First-principles data

H-terminated Si(111) (one H per surface Si atom), gain peak (mostly the antisymmetric C-H stretch of CH3 bonded to Si) in the infrared difference spectrum (after less before, reacting groups only, field normal to the surface, 20 cm-1 line width) of the step Si-H* + SiMe3(NMe2) → Si-SiMe3* + HNMe2, cell covering 1.2 square nanometres | r2SCAN+rVV10 (remark: the product may have lower forms) | harmonic frequency 3092 cm^-1
an antiparallel bilayer of PtSe2 on SnS2 in AbC AcB stacking, sites lettered from the bottom, anions in capitals, strained to a common lattice | DFT (LDA) (remark: not checked against measurements) | valence band edge referenced to the upper vacuum level -5.744 eV | conduction band edge E_c relative to the vacuum level on the upper side -5.283 eV
α-cristobalite SiO2(101) with 4.9 single silanols per nm², reaction O-SiMe3* + N2O → O-SiMe2(OMe)* + N2 (oxidant's insertion; following O-H* + SiMe3(NMe2) → O-SiMe3* + HNMe2; the grafted Si is bonded to one O of the surface), 1.63 nm² cell | HSE06-D3(BJ)//r2SCAN+rVV10 (remark: not checked against measurements) | adsorption energy of the reactant before it reacts (negative values mean binding) -0.28 eV | reaction energy after desorption of the gaseous product, relative to the separated reactants -3.11 eV | energy of the separated products relative to the separated reactants, at the best site found -3.16 eV | energy of reaction from isolated reactants to adsorbed products, before any product desorbs -3.27 eV | product desorption energy 0.16 eV
cubic platinum (#225), unsupported 1.76-nm-thick nanosheet with (100) faces, made, 9-monolayer film, J ∥ [011], 300 K | RPBE on rescaled PBEsol geometries (remark: not checked against measurements) | width-normalized ballistic conductance 36.4 G₀/nm | ballistic conductance per unit cross-sectional area 1.57 ×10¹⁵ S/m² | specific ballistic conductance (G/A) divided by its bulk value 0.781 | relative conductivity σ/σ_bulk (constant-τ approximation, same τ for both) 0.579
Ge(110) slab with H atoms on the remaining surface sites, band of the wag of SiH2 bonded to C and Ge (mixed with the rock of CH3 bonded to Si; Si-C stretch of CH3 bonded to Si; one mode per cell) at the reacting site after the step SiH3CH3(g) → SiH2CH3* + H* (at two bonded surface atoms (bare Ge and bare Ge)), cell covering 1.4 square nanometres | rev-vdW-DF2 (remark: not checked against measurements; the product may have lower forms) | integrated IR absorption intensity per cell, polarised along the surface normal 8.7 km/mol
asymmetric 21.8° grain boundary (1 -5 3)/(1 -17 5) (Σ21) in CsCl-type RuAl | RPBE (remark: not checked against measurements; a lower structure may exist) | grain-boundary energy γ_GB 1.53 J/m^2
gas-phase reaction SeH(hmds) → Se + SiMe3(NHSiMe3), hmds: bis(trimethylsilyl)amido | ωB97M-V//PBE0-D3(BJ) (remark: not checked against measurements) | enthalpy of reaction at 298 K 102.9 kJ mol⁻¹ | ΔG_rxn at 298 K and 1 bar 63 kJ mol⁻¹ | ΔG_rxn at 500 K and 1 bar 35 kJ mol⁻¹ | ΔG_rxn at 700 K and 1 bar 8 kJ mol⁻¹
monoclinic (P21/c) Hf0.5Zr0.5O2 with Ti on 6.25% of the cation sites, clamped to the polar phase's (111) plane at +2% biaxial strain, in its own lowest orientation, one quasi-random Hf15Zr15Ti2O64 cell | DFT (LDA) (remark: not checked against measurements) | min(a_pc, b_pc, c_pc) 4.885 angstrom | b_pc (a_pc ≤ b_pc ≤ c_pc) 5.044 angstrom | maximum pseudocubic lattice parameter 5.262 angstrom
the gas-phase dissociative electron attachment e⁻ + MoFCl5 → MoFCl4⁻ + Cl | B2GP-PLYP-D3(BJ)//ωB97X-D3(BJ) (remark: not checked against measurements) | minimum energy thermochemically required for the reaction at 0 K -2.26 eV
amorphous InGaZnO4, O atom (bonded to 2 Ga and 1 Zn; 3.10 Å from the defect) at interstitial H (charge -1; as a hydroxyl; nearest metals Ga at 2.4 Å, Zn at 2.7 Å, In at 2.7 Å, Ga at 2.9 Å and Ga at 3.0 Å) | HSE06 on r2SCAN geometries (remark: such values missed their lab check; a learned potential made the glass; metals trap two of the electrons, and in HSE06 such forms are almost never as stable as charge +1; includes a lasting rearrangement of the glass) | ¹⁷O quadrupole coupling constant (C_Q) 6.14 MHz
clean TiN (100) facet, reaction Ru(dmbd)(CO)3 → Ru(dmbd)(CO)2* + CO* (Ru(dmbd)(CO)3 = tricarbonyl(2,3-dimethylbutadiene)ruthenium) at a full inhibitor layer of butanethiol (bound by BuSH → C4H9S* + ½ H2; 5.6 per nm²), less one molecule per cell,, 1.78 nm² periodic slab, gas held at 10 Pa | transition-state theory on optB88-vdW//r2SCAN+rVV10 (remark: not checked against measurements; a spectator ligand has slipped on or left its metal; from a constrained structure, not a true saddle; its electronic state is in doubt; other bonds change too; the inhibitors move aside, over an unknown barrier; the product can fall back, so it assumes a further step that takes 1 s; the reference layer relaxed to a lower form; with estimated vibrations) | log10(r_net / s⁻¹) per site at 150 °C, competing reactions neglected -38.5 | log10(r_net / s⁻¹) per site at 250 °C, competing reactions neglected -34.3 | log10(r_net / s⁻¹) per site at 350 °C, competing reactions neglected -31.4
rock-salt MgO with 4 Be for Mg in 16 formula units, one quasi-random cell, (111) film at +2% biaxial strain, space group P1, pseudocubic axes a ≤ b ≤ c | PBEsol on r2SCAN+rVV10 geometries (remark: this method missed its lab check; for one orientation of the dopants) | optical dielectric constant ε_opt (E ∥ a) 3.18 | ε_∞ (E ∥ b) 3.19 | c-axis electronic dielectric constant 3.18